{"compound": "amorphous HfO2 with 6.7 OH per nm²", "system": "tetrakis(dimethylamido)hafnium adsorbed on a full inhibitor layer of pivalic acid (bound by tBuCOOH + OH* → C5H9O2* + H2O; 3.3 per nm²), less one molecule per cell,, 1.19 nm² cell", "method": "transition-state theory on rev-vdW-DF2//r2SCAN+rVV10", "remark": "not checked against measurements; one patch of a glass that a learned potential made; with estimated vibrations", "Arrhenius parameter E_a of molecular desorption at 250 °C [eV]": 0.72, "log10(k_des/s⁻¹) for molecular desorption at 150 °C": 10.5, "log10(k_des/s⁻¹) for molecular desorption at 250 °C": 12.2}
{"compound": "F on O's site in amorphous In-Ga oxide (In:Ga = 2:1)", "system": "at an O site originally bonded to Ga at 1.90 Å, In at 2.03 Å, In at 2.18 Å", "method": "HSE06 (relaxed in HSE06)", "remark": "a learned potential made the glass; not checked against measurements; one site in one model", "V_O filling energy per ½F2 (charge 0 vacant, +1 occupied, ε_F at the CBM, negative if energy is released) [eV]": -4.47, "V_O filling energy per ½F2 (charge +2 vacant, +1 occupied, ε_F at the CBM, negative if energy is released) [eV]": -4.14}
{"compound": "bare (110)-oriented molybdenum surface", "system": "F atom (bonded to 3 Mo of the surface) of reacted SiF4 (split into F3Si (on Mo) and F (on Mo)), surface coverage 0.89 nm⁻²", "method": "r2SCAN ΔSCF on r2SCAN+rVV10 geometries", "remark": "its lab check passed, but had no case like this; other products may be lower", "F 1s binding energy (referenced to the Fermi level, calibrated to one measured line) [eV]": 684.65}
{"compound": "breaking of the Ga-P bond in a cluster model of GaP, Ga(OH)2(H2O)-PH2, on reaction with HF in the aqueous phase", "system": "no further explicit waters, etchant at 1 mol/L, a path on which the metal first binds the new group", "method": "PBE0-D3(BJ)/SMD//B3LYP-D4", "remark": "this method missed its lab check; includes the metal's uptake of water; the metal may hold too few waters", "ΔG(separated reactants → reactant complex) at 25 °C [kJ/mol]": -19.1, "free energy of TS1 (Ga–F formation with H transfer) relative to the isolated reactants at 25 °C [kJ/mol]": 17.1, "free energy of intermediate 1 (bond not yet cleaved, new ligand other than water bound to the metal) at 25 °C with respect to the separated reactants [kJ/mol]": -42.5, "ΔG‡ of TS2 (2 H transfers) measured from the separated reactants at 25 °C [kJ/mol]": 25.5, "G_rel of intermediate 2 after coordination of a new non-water ligand to the metal and before bond cleavage (25 °C, reference: separated reactants) [kJ/mol]": -24.4, "G(TS3, Ga-P breaking) − ΣG(isolated reactants) at 25 °C [kJ/mol]": 8.2}
{"compound": "amorphous phase of In-Ga-Zn-O with 3:1:2 cation stoichiometry", "system": "O atom (neighbours Ga at 1.85 Å (which has 5 O), Zn at 1.97 Å (4 O), Zn at 2.02 Å (4 O), In at 2.25 Å (4 O); 2.87 Å from the defect) at an O vacancy (charge 0; the missing O was bonded to 2 In and 1 Ga; nearest metals In at 1.5 Å, In at 1.6 Å, Ga at 2.9 Å, Ga at 3.1 Å and In at 3.4 Å)", "method": "LAK ΔSCF on r2SCAN geometries", "remark": "not checked against measurements; a learned potential made the glass; it may ionize in a larger cell; includes a lasting rearrangement of the glass", "ΔBE(O 1s) relative to the O mean in the defect-free film [eV]": -0.17}
{"compound": "F/Si(100)-(2×1) (1 ML, one F per dimer atom)", "system": "O atom (in C2H4O2; bonded to C, and to Si of the surface) of reacted acetic acid (inserted into a surface Si-Si bond), surface coverage 0.85 nm⁻²", "method": "PBEsol ΔSCF on r2SCAN+rVV10 geometries", "remark": "not checked against measurements; other products may be lower", "O 1s BE shift (reference: O attached to C in AcOH vapor) [eV]": -0.22}
{"compound": "wurtzite Al0.83Sc0.17N with Y on 2.08% of the cation sites", "system": "stress-free, one quasi-random Al39Sc8YN48 cell", "method": "r2SCAN+rVV10", "remark": "this method missed its lab check", "thickness coupling coefficient kt² [%]": 12.2}
{"compound": "(111)/(010) interphase boundary between fcc copper and FeB-structure HfSi", "system": "bottom layer named first, 12:2 surface-cell coincidence, residual strain ≤ 2.3%, close-packed rows at 1° to those of the preceding crystal", "method": "PBEsol+SOC + Landauer transport", "remark": "the same calculation in r2SCAN missed its lab check on sharp joins of pure metals; an idealized interface", "AR [fΩ m²]": 5.40, "mean probability of electron backscattering into the lower Cu for incidence from that side [%]": 88.7, "mean electron reflection probability for incidence from the upper HfSi [%]": 45.6, "specific Landauer conductance (per unit area) [×10¹⁵ S/m²]": 0.1245}
{"compound": "the reaction cyclo[CCHCHCHCHCH]* + O* → cyclo[CCCHCHCHCH]* + OH* on Rh(211)", "method": "RPBE//rev-vdW-DF2", "activation barrier from reactants adsorbed at infinite separation [eV]": 1.26}
{"compound": "the Si adatom on Pd/Si-terminated Fe2P-type Pd2Si(11-21)", "system": "top atoms shifted to the lowest form found in the cut's own cell", "method": "r2SCAN", "remark": "not checked against measurements; the vibrations may not be converged with the k-points; the crystal distorts easily, so it may depend on the cell; may be far off, as the crystal is nearly unstable; the path runs obliquely to this direction", "Vineyard frequency prefactor, hop along [11-2] [THz]": 9.8}
{"compound": "InGaZnO4", "space_group": "P2/m", "system": "N incorporated on the O sublattice (N_O), Ga and Zn ordered in rows, charge 0, spin 1/2, on the O site with 2 Ga and 2 Zn at a mean 2.03 Å, about Cs symmetry, nucleus: N with 2 Ga at 1.92 Å and 1 Zn at 1.98 Å, part of the defect and with the most spin", "method": "PBEsol on HSE06 geometries", "a_iso(¹⁴N) [MHz]": 24.0, "dipolar hyperfine coupling T of ¹⁴N (A∥ = A_iso + 2T) [MHz]": 33.9, "¹⁴N quadrupole coupling constant e²qQ/h [MHz]": 3.67, "N↑ − N↓ in the atom's Voronoi cell [electrons]": 0.730}
{"compound": "the reaction cyclo[C(CHCH2)CCHCHCH]* + O* → cyclo[C(CHCH2)CCCHCH]* + OH* on Ru(10-15)", "method": "harmonic transition-state theory on optB88-vdW//rev-vdW-DF2", "remark": "the same calculation in rev-vdW-DF2 missed its lab check on barriers; the barrier may be too low, as DFT didn't follow the whole path", "lg(k_f/s⁻¹) at 200 °C, site-normalised, unit coverages": -4.3, "lg(k_f/s⁻¹) at 300 °C, site-normalised, unit coverages": -1.3, "lg(k_f/s⁻¹) at 400 °C, site-normalised, unit coverages": 0.9, "log10 of the reverse reaction rate per site in s⁻¹ at unit coverages and 300 °C": 1.2}
{"compound": "monoclinic ZrO2", "space_group": "P2_1/c", "system": "Pd incorporated on the Zr sublattice (Pd_Zr), most stable configuration of each charge state", "method": "DD-r2SCAN", "remark": "not checked against measurements", "lowest principal elastic dipole moment at charge 0 (positive sign: defect expands the lattice) [eV]": -12.1, "middle principal value of the elastic dipole tensor P_ij at q = 0 (positive = expands the crystal) [eV]": -2.1, "largest principal value of the elastic dipole tensor in charge state 0 (positive for lattice expansion) [eV]": 3.3}
{"compound": "shorted metal-ferroelectric-metal structure of Pca2_1 Hf0.5Zr0.5O2(111) with Ru(0001) as top and bottom electrodes", "system": "6 cation planes thick, ordered alloy, hcp Ru strained to fit the film, abrupt single-domain model, polarization counted from cubic fluorite, with Nb in place of all the outermost cations and 1/2 O added for each outermost cation at its top interface, polarized away from the top interface", "method": "r2SCAN+rVV10", "remark": "not checked against measurements", "mid-film out-of-plane polarization as a fraction of the bulk value [%]": 117}
{"compound": "amorphous Si40O40N18C10H14 cell representing SiOCN with 11 at.% H", "system": "one Kr atom, at the limiting constriction of one cell, ringed by 8 Si, 1 C, 2 N and 5 O atoms, centre 2.12 Å from the nearest atom of the unperturbed matrix, nearest contact Kr–H at 2.40 Å", "method": "rev-vdW-DF2 on r2SCAN+rVV10 geometries", "remark": "not checked against measurements; the glass is a bond-switching model", "activation energy of permeability (peak of the lowest-barrier path across the glass, gas-phase reference) [eV]": 0.91, "percolation barrier for diffusion through the glass, measured from the deepest site [eV]": 1.14}
{"compound": "a-Si3N4 with an areal density of 4.3 per nm² for NH2 and 4.3 per nm² for NH", "system": "reaction WF6 → WF5* + F* at a full inhibitor layer of acetylacetone (enol) (bound by Hacac + NH2* → C5H7O2* + NH3; 3.4 per nm²), less one molecule per cell,, in-plane cell area 1.16 nm², pressure of the gas 10 Pa", "method": "transition-state theory on r2SCAN+rVV10", "remark": "not checked against measurements; an unconfirmed saddle; its edge-sharing tetrahedra may be unusually reactive; one patch of a glass that a learned potential made; the slab has a lower form; with estimated vibrations", "log₁₀ of the Arrhenius prefactor for the surface reaction starting from the adsorbed state, in s⁻¹, at 400 °C": 12.7, "log10 of the surface reaction rate constant relative to the adsorbed state, k in s⁻¹, T = 400 °C": 1.1}